Within r2SCAN meta-GGA, c-BN:Ge (F-43m) with Ge_N on 3.12% of N sites, 2.7×10²¹ cm⁻³ (periodic dopant array, charge state q = 0, cell fixed to the undoped r2SCAN lattice, local symmetry 3m, no SOC) (remark: not checked against measurements; another form is close in energy, and other methods may prefer it) is found to have a calculated mean energy of the second-lowest minority-spin Ge p level in the gap (above the valence band edge) of 2.99 eV, a calculated bottom of the second-lowest minority-spin Ge p level in the gap (above the valence band edge) of 2.70 eV, a calculated top of the second-lowest minority-spin Ge p level in the gap (above the valence band edge) of 3.22 eV, a filling of the second-lowest minority-spin Ge p level in the gap of 0.0 % and a share on Ge of the second-lowest minority-spin Ge p level in the gap of 36 %.